First-principles data

monoclinic Ge7As5 in C2/m, No. 12
functional: HSE06
calculated Eg: 1.76 eV

LiSc2I2Br in I4/mmm
functional: HSE06
calculated Eg: 1.34 eV